Simulation summary

LaAuSe2 (Pnnm) by vdW-DF → formation enthalpy -1.32 eV/atom
tetragonal MgPb₄SSe₄ (No. 87) by PBEsol (remark: doubtful: the k-points may have missed a band edge, or a crossing of bands) → calculated minimum direct band gap 0.817 eV